hexagonal TiTe2 [P6_3mc], (0001) in-plane biaxial strain of +4.5% by DFT-LDA (remark: without LO-TO splitting) -> top optical phonon 257 cm⁻¹
hexagonal AuAl [P-6m2] by DFT (PBEsol) -> lowest optical phonon at the zone centre (negative if imaginary) 189.9 cm⁻¹
orthorhombic YZrAg2 [Amm2] by DFT (PBEsol) -> lowest optical phonon at the zone centre (negative if imaginary) 81.00 cm⁻¹
orthorhombic CuSi2P3 [Imm2], external pressure of 9 GPa by PET-OMAD-S (machine-learned potential) -> volume 16.4 Å³ per atom